Computed values

Crystal; Space group; Case; Theory; Result
In3Ga2 intermetallic; I4/mmm, tetragonal; (100) surface plane, thickness t = 5.1 Å; GGA-PBE; "⟨dNN⟩ 3.017 angstrom; slab thickness d between the centres of the outermost atoms 3.538 angstrom; shortest interatomic distance 2.754 angstrom"
indium gallium aluminum phosphide In2GaAlP4; Cm, monoclinic; (010) surface plane, thickness t = 8.0 Å; GGA-PBEsol; "⟨dNN⟩ 2.380 angstrom; slab thickness d between the centres of the outermost atoms 6.681 angstrom; shortest interatomic distance 2.305 angstrom"
VFe intermetallic; Pm-3m, cubic; (110) surface plane, thickness t = 6.1 Å; GGA-PBE; "⟨dNN⟩ 2.420 angstrom; slab thickness d between the centres of the outermost atoms 4.152 angstrom; shortest interatomic distance 2.340 angstrom"
ZrTaC2; P4/mmm; (110) surface, 9.1 Å film; GGA-PBEsol; "⟨dNN⟩ 2.199 angstrom; slab thickness d between the centres of the outermost atoms 6.903 angstrom; shortest interatomic distance 2.063 angstrom"
InBi intermetallic; P4/nmm, tetragonal; (100) surface plane, thickness t = 12.2 Å; GGA-PBEsol; "⟨dNN⟩ 3.099 angstrom; slab thickness d between the centres of the outermost atoms 9.682 angstrom; shortest interatomic distance 3.058 angstrom"
hafnium zirconium nitride Hf3ZrN4; Imm2, orthorhombic; (100) surface plane, thickness t = 7.9 Å; GGA-PBE; "⟨dNN⟩ 2.170 angstrom; slab thickness d between the centres of the outermost atoms 6.295 angstrom; shortest interatomic distance 2.066 angstrom"
GeSiO4; C222_1, orthorhombic; (110) surface plane, thickness t = 10.2 Å; GGA-PBE; "⟨dNN⟩ 1.678 angstrom; shortest interatomic distance 1.641 angstrom"
ZrN; P63/mmc; (10-10) surface, 11.1 Å film; GGA-PBE; "⟨dNN⟩ 2.255 angstrom; slab thickness d between the centres of the outermost atoms 9.691 angstrom; shortest interatomic distance 2.208 angstrom"
WMo intermetallic; Cmme, orthorhombic; (010) surface plane, thickness t = 8.9 Å; GGA-PBEsol; "⟨dNN⟩ 2.657 angstrom; slab thickness d between the centres of the outermost atoms 6.547 angstrom; shortest interatomic distance 2.645 angstrom"
platinum nickel silicide PtNiSi2; Pmn2_1, orthorhombic; (100) surface plane, thickness t = 5.2 Å; LDA; "⟨dNN⟩ 2.275 angstrom; slab thickness d between the centres of the outermost atoms 3.397 angstrom; shortest interatomic distance 2.213 angstrom"
tantalum vanadium carbide TaVC2; P4/mmm, tetragonal; (110) surface plane, thickness t = 8.7 Å; GGA-PBE; "⟨dNN⟩ 2.074 angstrom; slab thickness d between the centres of the outermost atoms 6.636 angstrom; shortest interatomic distance 1.937 angstrom"
hexagonal LiZnSb; P6_3mc, hexagonal; (10-10) surface plane, thickness t = 7.7 Å; GGA-PBE; "⟨dNN⟩ 2.609 angstrom; slab thickness d between the centres of the outermost atoms 6.730 angstrom; shortest interatomic distance 2.519 angstrom"
fcc In; -; (001) surface plane, thickness t = 16.4 Å; GGA-PBEsol; "⟨dNN⟩ 3.278 angstrom; slab thickness d between the centres of the outermost atoms 13.86 angstrom; shortest interatomic distance 3.276 angstrom"
hexagonal LuSi2; -; (11-20) surface plane, thickness t = 6.1 Å; GGA-PBE; "⟨dNN⟩ 2.562 angstrom; slab thickness d between the centres of the outermost atoms 4.264 angstrom; shortest interatomic distance 2.376 angstrom"
rock-salt PbSe; -; (110) surface plane, thickness t = 13.2 Å; GGA-PBE; "⟨dNN⟩ 2.900 angstrom; slab thickness d between the centres of the outermost atoms 10.99 angstrom; shortest interatomic distance 2.881 angstrom"
titanium palladium silicide TiPdSi2; Pmn2_1, orthorhombic; (010) surface plane, thickness t = 11.4 Å; GGA-PBEsol; "⟨dNN⟩ 2.490 angstrom; slab thickness d between the centres of the outermost atoms 9.869 angstrom; shortest interatomic distance 2.404 angstrom"
Si2CGe; P3m1; (11-20) surface, 8.5 Å film; GGA-PBEsol; "⟨dNN⟩ 2.010 angstrom; slab thickness d between the centres of the outermost atoms 8.325 angstrom; shortest interatomic distance 1.826 angstrom"
ZrO2; Pca21; (100) surface, 7.9 Å film; GGA-PBEsol; "⟨dNN⟩ 2.013 angstrom; slab thickness d between the centres of the outermost atoms 7.145 angstrom; shortest interatomic distance 2.007 angstrom"
strontium silver oxide Sr2AgO4; I4/mmm, tetragonal; (001) surface plane, thickness t = 12.5 Å; GGA-PBE; "⟨dNN⟩ 2.190 angstrom; slab thickness d between the centres of the outermost atoms 10.38 angstrom; shortest interatomic distance 2.049 angstrom"
calcium chloride CaCl2; Fm-3m, cubic; (311) surface plane, thickness t = 10.0 Å; GGA-PBEsol; "⟨dNN⟩ 2.646 angstrom; slab thickness d between the centres of the outermost atoms 10.01 angstrom; shortest interatomic distance 2.587 angstrom"
WS2; P63/mmc; sheet, 5 layers; PBE+D3(BJ); "⟨dNN⟩ 2.408 angstrom; out-of-plane distance between the outermost atoms 27.47 angstrom; average interlayer spacing 6.080 angstrom"
ScNbPS2; R3m, rhombohedral; freestanding sheet, 3-layer; PBE+D3(BJ); "⟨dNN⟩ 2.484 angstrom; out-of-plane distance between the outermost atoms 23.64 angstrom; average interlayer spacing 8.768 angstrom"
niobium selenide NbSe2; P6_3/mmc, hexagonal; freestanding sheet, 3-layer; PBE+D3(BJ); "⟨dNN⟩ 2.592 angstrom; out-of-plane distance between the outermost atoms 15.62 angstrom; average interlayer spacing 6.119 angstrom"
CsCl-type CoSi; Pm-3m; (110) surface, 11.7 Å film; GGA-PBEsol; "⟨dNN⟩ 2.330 angstrom; slab thickness d between the centres of the outermost atoms 9.915 angstrom; shortest interatomic distance 2.266 angstrom"
hafnium tin oxide HfSnO4; Cmmm, orthorhombic; (100) surface plane, thickness t = 6.8 Å; r²SCAN; "⟨dNN⟩ 1.997 angstrom; slab thickness d between the centres of the outermost atoms 6.302 angstrom; shortest interatomic distance 1.946 angstrom"
hafnium molybdenum nitride HfMoN2; P-6m2, hexagonal; (11-20) surface plane, thickness t = 3.6 Å; r²SCAN; "⟨dNN⟩ 2.030 angstrom; slab thickness d between the centres of the outermost atoms 2.433 angstrom; shortest interatomic distance 2.004 angstrom"
Cd2PI; R3m; (11-20) surface, 8.7 Å film; GGA-PBEsol; "⟨dNN⟩ 2.558 angstrom; slab thickness d between the centres of the outermost atoms 7.279 angstrom; shortest interatomic distance 2.422 angstrom"
barium lanthanum niobium oxide Ba2LaNbO6; C2/m, monoclinic; (010) surface plane, thickness t = 12.1 Å; GGA-PBEsol; "⟨dNN⟩ 2.151 angstrom; slab thickness d between the centres of the outermost atoms 11.30 angstrom; shortest interatomic distance 1.837 angstrom"
potassium iron arsenide KFe2As2; I4/mmm, tetragonal; (101) surface plane, thickness t = 3.6 Å; GGA-PBE; "⟨dNN⟩ 2.539 angstrom; slab thickness d between the centres of the outermost atoms 2.660 angstrom; shortest interatomic distance 2.327 angstrom"
SnGeO4; P21/c; (010) surface, 7.0 Å film; GGA-PBE; "⟨dNN⟩ 1.904 angstrom; slab thickness d between the centres of the outermost atoms 6.733 angstrom; shortest interatomic distance 1.821 angstrom"
Ni2In3 intermetallic; P-3m1, trigonal; (0001) surface plane, thickness t = 10.7 Å; GGA-PBE; "⟨dNN⟩ 2.663 angstrom; slab thickness d between the centres of the outermost atoms 9.139 angstrom; shortest interatomic distance 2.632 angstrom"
LaPd2Ge2; I4/mmm; (100) surface, 4.3 Å film; r²SCAN; "⟨dNN⟩ 2.559 angstrom; slab thickness d between the centres of the outermost atoms 2.646 angstrom; shortest interatomic distance 2.489 angstrom"